erbium scandium sulfide ErScS$_3$ (space group Pnma, no. 62) | r2SCAN (remark: 4f levels left out) | energy above hull: 16 meV/atom | density: 4.89 g/cm³
CaLaCuAl$_7$ intermetallic (space group P4mm, no. 99) | r2SCAN | volume: 20 Å³ per atom
thallium cobalt niobium sulfide TlCoNbS$_3$ (space group P2$_1$/m, no. 11) | r2SCAN shifted to the HSE06 gap | refractive index at 589 nm (at 10° from a): 3.26 | refractive index at 589 nm (along b): 3.74 | refractive index at 589 nm (nearly perpendicular to the ab plane): 4.03
Bi1 Cu1 P2 Se6 (space group R$\bar{3}$, no. 148) | r2SCAN+rVV10 | energy above hull: 6 meV/atom | cohesive energy: 3.22 eV/atom | density: 5.33 g/cm³ | formation energy with spin-orbit coupling: -0.195 eV/atom